Rh interstitial in a-ZrO<sub>2</sub>, charge +2, Fermi level at mid-gap, mean over cells' lowest sites
functional: r2SCAN
remark: not checked against measurements; a learned potential made the glass
solution energy relative to bulk Rh: 1.53 eV
formation energy with μ_Rh set to the energy of an isolated Rh atom: -3.88 eV